{"compound": "TiK2Te3", "space_group": "C2/m, #12", "method": "r²SCAN+rVV10", "cell volume per atom [Å³ per atom]": 33.3}
{"compound": "CuTbTeS", "space_group": "P2_1/c, #14", "method": "hybrid DFT (HSE06)", "cell volume per atom [Å³ per atom]": 21.7}